Calculated properties

formula  system  theory  remark  stored energy of the relaxed damage [eV]
As2GaIn  Ga knock-on, CuAu-ordered zinc blende structure, bonded to 4 As, 144-atom cell at 0 K, kicked along [0.33 -1 -0.5], 25° from pointing at a bonded neighbour, on a line that passes 1.0 Å from the As atom 2.3 Å ahead, one trajectory after a recoil of 11.9 eV  HSE06 on r2SCAN geometries  not checked against measurements  3.60